Computed values

ordered MoAs<sub>1.5</sub>P<sub>0.5</sub> (P1) by hybrid DFT (HSE06) (remark: doubtful: it includes the strain energy of another functional's geometry) → excess enthalpy over a mechanical mixture of Cmc21 MoP<sub>2</sub> and Cmc21 MoAs<sub>2</sub> 20.36 meV per atom